Computed values

According to DFT-PBE, an In3 Sc1 Te4(100) slab [I-42m, no. 121] (4.1-Å-thick slab) has an E<sub>vac</sub> − E<sub>CBM</sub> of 4.3 eV. At the WC level, a two-dimensional (2D) nanosheet of Bi1 Sb1 Se1 Te2 (remark: doubtful) shows an E<sub>vac</sub> − E<sub>CBM</sub> of 4.6 eV.